gaseous [Mg(SH)2]2; PBE0-D3(BJ); closest Mg-S separation between the central atom and its ligands 2.290 Å; longest center-to-ligand Mg-S distance 2.464 Å; intrinsic atomic orbital charge on the central Mg 1.45 e; Bader partial charge on the Mg centre 1.63 e; M–M distance, where M is the central atom 3.224 Å